## rhombohedral yttrium orthoaluminate (YAlO₃) (space group R32)
GGA-PBE results
remark: doubtful
hole eff. mass (directional harmonic avg.): 1.708 m₀